Q: What does scalar-relativistic PBE0 give for a free pair of neutral sulfur and gold atoms (most stable electronic state found, E = 0 for the dissociated atoms) (remark: not checked against measurements)?
A: The interaction energy (0.3 Å apart) is 7413.1 eV, the interaction energy (0.35 Å apart) is 4984.0 eV, the interaction energy (0.4 Å apart) is 3461.2 eV, the interaction energy (0.45 Å apart) is 2452.2 eV, the interaction energy (0.5 Å apart) is 1774.4 eV and the interaction energy (0.6 Å apart) is 991.9 eV.